First-principles data

| formula | space group | method | result |
|---|---|---|---|
| NiSbP | P21/c | r2SCAN meta-GGA | nearest neighbours (Ni–P) 2.26 Å; nearest neighbours (Ni–Sb) 2.54 Å |
| Sr2Ag4AuZn3 | P-4m2 | r2SCAN meta-GGA | nearest neighbours (Ag–Zn) 2.54 Å; nearest neighbours (Ag–Au) 2.72 Å; nearest neighbours (Sr–Ag) 3.44 Å |